First-principles data

HSE06-D3(BJ)//r2SCAN+rVV10 run on otherwise clean Si0.5Ge0.5(001)-2×1, strained to the lattice of Si (−2.0%), reaction NH* → N* + H* (decomposition of an adsorbed fragment; the group's H moves to a surface Ge atom that is bonded to its site) bridging neighbouring atoms of two dimers in one row (Si and Si), 2.36 nm² cell (remark: not checked against measurements; one random arrangement of the alloy; the surface rearranged as it relaxed) finished: ΔrE = 0.74 eV, reaction energy to the product at the most stable site found = 0.58 eV
rev-vdW-DF2 run on dissociation of adsorbed H2O into adsorbed OH and H on PF3-precovered Mo(110) (3.6 PF3 per nm²), 1.12 nm² cell (remark: not checked against measurements) finished: ΔE of reaction with adsorbates at infinite separation = -1.23 eV
r2SCAN+rVV10 run on hydroxylated monoclinic HfO2(-111) with 2.3 terminal OH, 2.3 bridging OH and 2.3 H2O per nm², reaction O-H* + GaMe3 → O-GaMe2* + CH4 (first ligand exchange), 1.31 nm² cell (remark: not checked against measurements) finished: reaction energy ΔE, separated reactants → separated products = -2.06 eV, reaction energy from separated reactants to separated products, best site found = -2.24 eV, pre-desorption reaction energy, from separated reactants to adsorbed products = -2.35 eV, product desorption energy = 0.29 eV
RPBE//rev-vdW-DF2 run on the reaction CN* → C* + N* on Ni/Si-terminated NiSi(111) (remark: not checked against measurements; the surface itself rearranges) finished: ΔE of reaction with adsorbates at infinite separation = -0.02 eV
optB88-vdW//rev-vdW-DF2 run on Si2H6* → SiH3SiH2* + H* step on a CoSi(100) slab with Co/Si termination and 2.6 acac per nm² already adsorbed, 1.56 nm² cell, acac: acetylacetonate (remark: not checked against measurements; the surface itself rearranges; the layer rearranges into a higher form than its reference, and a lower one may exist; it may split as it lands) finished: ΔE of reaction with adsorbates at infinite separation = -0.25 eV
rev-vdW-DF2//r2SCAN+rVV10 run on otherwise H-covered 3C-SiC(001)-2×1, reaction NH2* → NH* + H* (decomposition of an adsorbed fragment; the group's H moves to a surface Si atom that is bonded to its site) at the two atoms of one dimer (Si-NH2 and bare Si), 1.52 nm² cell (remark: not checked against measurements; other bonds change too; the reference surface relaxed to a lower form) finished: ΔrE = 1.76 eV
r2SCAN on r2SCAN+rVV10 geometries run on InGaZnO4 with an amorphous structure, reaction Ga-O + HBr → Ga-Br + H-O of one molecule with one Ga-O bond, mean over 3 typical bonds (remark: the same calculation in r2SCAN+rVV10 missed its lab check on reaction energies; a learned potential made the glass; the search is unsure in glasses with a metal; at some sites the attacked bond doesn't fully break; at some sites it includes a lasting rearrangement of the glass) finished: energy of reaction from the separated gas molecule and glass, negative when energetically favored = 1.92 eV
rev-vdW-DF2 on r2SCAN+rVV10 geometries run on amorphous GeS2, reaction Ge-S + NH3 → Ge-NH2 + H-S of one molecule with one Ge-S bond, at one 2.15 Å bond picked for a low transition state, with the attacked Ge bonded to 3 S, and the leaving S to 2 Ge at an angle of 105° to the bond (remark: the same calculation in r2SCAN+rVV10 missed its lab check on reaction energies; a learned potential made the glass; other bonds change too; includes a settling of the glass itself) finished: energy of reaction from the separated gas molecule and glass, negative when energetically favored = -0.74 eV
rev-vdW-DF2 run on the reaction Ta(CH3O)3(NH)* + H* → Ta(CH3O)2(NH)* + CH3OH* on N-terminated ε-TaN(10-11) (remark: this method puts whole depositions too far uphill) finished: ΔE of reaction with adsorbates at infinite separation = 0.92 eV
optB88-vdW//rev-vdW-DF2 run on bond cleavage in adsorbed MoOCl yielding MoCl* + O* on the Mo/Si termination of tetragonal MoSi2(110) (remark: this method puts whole depositions too far uphill) finished: ΔE of reaction with adsorbates at infinite separation = 0.71 eV
r2SCAN+rVV10//rev-vdW-DF2 run on reaction N2O* → NO* + N* on Ru(0001) precovered with 1.3 DMBD per nm², 1.59 nm² cell, dmbd: 2,3-dimethylbutadiene (remark: not checked against measurements) finished: ΔE of reaction with adsorbates at infinite separation = -2.33 eV
ωB97M-V//r2SCAN+rVV10 with a CCSD(T) cluster correction run on α-cristobalite SiO2(101) with 4.9 single Si-OH groups per nm², reaction O-V(NEtMe)3* → O-VH(NEtMe)2* + MeN=CHMe (β-hydride elimination; following O-H* + V(NEtMe)4 → O-V(NEtMe)3* + HNEtMe; the grafted V is bonded to one O of the surface), 1.63 nm² cell (remark: not checked against measurements) finished: reaction energy to the separated products = 2.31 eV, surface reaction energy excluding product desorption = 1.51 eV, product desorption energy = 0.81 eV
optB88-vdW//rev-vdW-DF2 run on surface reaction CH3N(CH2)CH2CH(CH3)O* → CH3NCH2CH(CH3)O* + CH2* on θ-phase CuAl2(101) (Al/Cu termination) (remark: not checked against measurements; the surface itself rearranges) finished: ΔE of reaction with adsorbates at infinite separation = -0.31 eV
r2SCAN+rVV10 run on bare GaSb(110), etch step SF4(g) → F (on 1 Ga) + SF3 (on 1 Sb) (SF4 breaking its S-F bond), 1.58 nm² cell (remark: not checked against measurements) finished: E(product) − E(separated reactants) = -0.78 eV
rev-vdW-DF2//r2SCAN+rVV10 run on rutile-structured SnO2 (110) surface without adsorbates, etch step SOCl2(g) → Cl (on 1 Sn) + SOCl (on 1 O and 1 Sn) (SOCl2 breaking its S-Cl bond), 1.29 nm² cell (remark: not checked against measurements; sensitive to the slab's thickness) finished: E(product) − E(separated reactants) = -2.40 eV
r2SCAN+rVV10 run on amorphous TeO2, reaction Te-O + H2O → Te-OH + H-O of one molecule with one Te-O bond, at one 1.86 Å bond picked as typical, with the attacked Te bonded to 4 O, and the leaving O to 2 Te at an angle of 156° to the bond (remark: this method missed its lab check on reaction energies; a learned potential made the glass) finished: energy of reaction from the separated gas molecule and glass, negative when energetically favored = 0.18 eV
HSE06-D3(BJ)//r2SCAN+rVV10 with a CCSD(T) cluster correction run on (10-10) face of beta-Si3N4 carrying 4.5 NH2 and 4.5 NH groups per square nanometer, etch step (*N)SiF3 + H2O(g) → *NH + SiF3(OH)(g) (H2O breaking the last Si-N back bond; once the site has reacted with 2 HF; the site also has a dative bond to *NH2), 1.32 nm² cell (remark: not checked against measurements; the by-product is still bonded) finished: energy change on forming the adsorbed products from the separated reactants = -1.08 eV, desorption energy of the gas-phase product = 1.00 eV
RPBE//rev-vdW-DF2 run on the reaction SiH3CH3* → CH3* + SiH3* on Ni-terminated δ-Ni2Si(100) (axes b < a < c) precovered with 5.7 Cl per nm², 1.05 nm² cell (remark: not checked against measurements) finished: ΔE of reaction with adsorbates at infinite separation = 0.47 eV
RPBE//rev-vdW-DF2 run on the reaction CHCHC* → CHCC* + H* on Si-terminated ZrSi2(021) (axes c < a < b) (remark: not checked against measurements) finished: ΔE of reaction with adsorbates at infinite separation = 0.30 eV
optB88-vdW//rev-vdW-DF2 run on the reaction SiH3CH3* → SiH2CH3* + H* on Si-terminated NbSi2(10-12) precovered with 6.5 Br per nm², 1.53 nm² cell (remark: not checked against measurements; the surface itself rearranges; an adsorbed state may be short-lived) finished: ΔE of reaction with adsorbates at infinite separation = 0.09 eV
r2SCAN+rVV10//rev-vdW-DF2 run on elementary reaction TiCl4(ads) + SiI3(ads) → TiCl3(ads) + SiClI3(ads) on the Si-terminated (021) surface of C49-TiSi2 in the a < c < b setting (remark: this method puts whole depositions too far uphill; the surface itself rearranges; an adsorbate has partly split) finished: ΔE of reaction with adsorbates at infinite separation = 0.14 eV
RPBE//rev-vdW-DF2 run on dissociation of adsorbed CCHCHCHC into CCHCHCC* and H* on Si-terminated Mo5Si3(110) (remark: not checked against measurements) finished: ΔE of reaction with adsorbates at infinite separation = 0.55 eV
rev-vdW-DF2 on r2SCAN+rVV10 geometries run on La2O3 with an amorphous structure, reaction La-O + H2O → La-OH + H-O of one molecule with one La-O bond, at one 2.45 Å bond picked for a low transition state, with the attacked La bonded to 6 O, and the leaving O to 4 La at angles of 91°, 102° and 152° to the bond (remark: the same calculation in r2SCAN+rVV10 missed its lab check on reaction energies; a learned potential made the glass; other bonds change too; the search is unsure in glasses with a metal; the attacked bond doesn't fully break) finished: energy of reaction from the separated gas molecule and glass, negative when energetically favored = -1.43 eV
RPBE//rev-vdW-DF2 run on reaction Rh(EtCp)(chd)* → Rh(EtCp)* + chd* on Rh(100), chd: 1,3-cyclohexadiene (remark: this method puts whole depositions too far uphill) finished: ΔE of reaction with adsorbates at infinite separation = -2.22 eV
RPBE//rev-vdW-DF2 run on elementary step C2H6* → 2CH3* on the Pt(111) surface (remark: not checked against measurements) finished: ΔE of reaction with adsorbates at infinite separation = 0.22 eV
HSE06-D3(BJ)//r2SCAN+rVV10 run on bare wurtzite ZnO(10-10), reaction SiH2Cl2 → SiH2Cl* + Cl* (dissociative adsorption), 1.34 nm² cell (remark: not checked against measurements) finished: E_product − E_separated reactants at the lowest-energy site found = -2.81 eV
RPBE//rev-vdW-DF2 run on surface reaction Al(CH2CHCH2)(C2H5)_ads → Al(CH2CHCH2)_ads + C2H5_ads on NiAl(100), Al termination (remark: this method puts whole depositions too far uphill) finished: ΔE of reaction with adsorbates at infinite separation = 0.06 eV
PBE0-D3(BJ) on r2SCAN+rVV10 geometries run on TiSi2O6 with an amorphous structure, reaction Ti-O + NH3 → Ti-NH2 + H-O of one molecule with one Ti-O bond, at one 1.79 Å bond picked as typical, with the attacked Ti bonded to 5 O, and the leaving O to 2 Ti at an angle of 120° to the bond (remark: the same calculation in r2SCAN+rVV10 missed its lab check on reaction energies; a learned potential made the glass; other bonds change too; the search is unsure in glasses with a metal; the attacked bond doesn't fully break) finished: energy of reaction from the separated gas molecule and glass, negative when energetically favored = 0.56 eV
RPBE//rev-vdW-DF2 run on elementary step Al(C2H5)3Cl* → Al(C2H5)3* + Cl* on the Al/Cu-terminated η2-CuAl(001) surface, with cell axes ordered b < c < a (remark: this method puts whole depositions too far uphill) finished: ΔE of reaction with adsorbates at infinite separation = -0.11 eV
RPBE//rev-vdW-DF2 run on elementary step H2* → 2 H* on the Al-terminated (110) surface of Al3Ta bearing 6.5 preadsorbed I per nm², 1.4 nm² cell (remark: not checked against measurements; the surface itself rearranges; the layer rearranges into a lower form than its reference; the layer has a lower arrangement that the search missed) finished: ΔE of reaction with adsorbates at infinite separation = 0.02 eV
rev-vdW-DF2 run on the reaction Ir(CH2CHCH2)* + H* → Ir* + CH3CHCH2* on Ir(100) (remark: this method puts whole depositions too far uphill) finished: ΔE of reaction with adsorbates at infinite separation = 0.54 eV
RPBE//rev-vdW-DF2 run on fragmentation of surface-bound Mo(CO)5 into surface-bound Mo(CO)4 and CO on the (001) face of beta-Mo2N terminated by molybdenum and nitrogen (remark: this method puts whole depositions too far uphill; a bond is so stretched that an adsorbate may be little more than its pieces; a ligand is bound by another atom than usual) finished: ΔE of reaction with adsorbates at infinite separation = 0.35 eV